Calculated properties

Formula & Symmetry & Functional & Result \\
\hline
Hf & Fmm2, No. 42 & r²SCAN & mean Bader atomic volume of hafnium 22.4 Å3 \\
Ag1 Cr2 Te4 & Fd-3m, No. 227 & r2SCAN+rVV10 & mean Bader atomic volume of silver 24.3 Å3; mean Bader atomic volume of chromium 12.3 Å3; mean Bader atomic volume of tellurium 34.3 Å3 \\
F5 Ir1 & C2/c, No. 15 & r2SCAN+rVV10 & mean Bader atomic volume of iridium 10.9 Å3; mean Bader atomic volume of fluorine 12.9 Å3 \\
Cu3Ir4O12 & Im-3 & r2SCAN+U & mean Bader atomic volume of copper 9.1 Å3; mean Bader atomic volume of iridium 11.7 Å3; mean Bader atomic volume of oxygen 10.6 Å3 \\
Co1 Ga3 Zr2 & Cm, No. 8 & r²SCAN & mean Bader atomic volume of zirconium 15.0 Å3; mean Bader atomic volume of cobalt 16.3 Å3; mean Bader atomic volume of gallium 17.8 Å3 \\
Zr8Rh3Ag & P4/mmm & r²SCAN & mean Bader atomic volume of zirconium 17.7 Å3; mean Bader atomic volume of rhodium 23.2 Å3; mean Bader atomic volume of silver 24.2 Å3 \\
Co2 In1 Nd1 & Pmma, No. 51 & r²SCAN & mean Bader atomic volume of neodymium 21.0 Å3; mean Bader atomic volume of cobalt 14.6 Å3; mean Bader atomic volume of indium 27.1 Å3 \\
Ca5 S1 Se4 & Immm, No. 71 & r2SCAN+rVV10 & mean Bader atomic volume of calcium 13.6 Å3; mean Bader atomic volume of selenium 37.3 Å3; mean Bader atomic volume of sulfur 34.3 Å3 \\
BaSrSn6 & P-6m2 & r²SCAN & mean Bader atomic volume of barium 28.0 Å3; mean Bader atomic volume of strontium 21.7 Å3; mean Bader atomic volume of tin 33.1 Å3 \\
Ba2 Bi1 Se4 & Pbam, No. 55 & r2SCAN+rVV10 & mean Bader atomic volume of barium 27.9 Å3; mean Bader atomic volume of bismuth 24.0 Å3; mean Bader atomic volume of selenium 36.7 Å3 \\
Lu1 P2 Rb1 S6 & P-1, No. 2 & r²SCAN & mean Bader atomic volume of rubidium 26.6 Å3; mean Bader atomic volume of lutetium 14.7 Å3; mean Bader atomic volume of phosphorus 11.0 Å3; mean Bader atomic volume of sulfur 30.6 Å3 \\
B4 Mg10 O20 Sn1 Ti1 & C2/m, No. 12 & r²SCAN & mean Bader atomic volume of magnesium 4.6 Å3; mean Bader atomic volume of titanium 6.9 Å3; mean Bader atomic volume of tin 9.7 Å3; mean Bader atomic volume of boron 1.5 Å3; mean Bader atomic volume of oxygen 14.0 Å3 \\
Pd1 Ti1 Zn1 & I4mm, No. 107 & r²SCAN & mean Bader atomic volume of titanium 10.6 Å3; mean Bader atomic volume of palladium 19.4 Å3; mean Bader atomic volume of zinc 14.7 Å3 \\
Cu1 Eu1 La1 O4 & I4mm, No. 107 & r2SCAN+U & mean Bader atomic volume of lanthanum 17.7 Å3; mean Bader atomic volume of europium 14.7 Å3; mean Bader atomic volume of copper 12.0 Å3; mean Bader atomic volume of oxygen 12.8 Å3 \\
Ga5 Mg3 & Cmcm, No. 63 & r²SCAN & mean Bader atomic volume of magnesium 7.3 Å3; mean Bader atomic volume of gallium 26.0 Å3 \\
Mn1 P3 Si3 & P21, No. 4 & r²SCAN & mean Bader atomic volume of manganese 11.6 Å3; mean Bader atomic volume of silicon 12.0 Å3; mean Bader atomic volume of phosphorus 22.4 Å3 \\